Calculated properties

WC run on Sc14HfTi in Amm2 finished: mean density of states in a window of roughly ±0.4 eV centred on EF = 1.662 states/eV per atom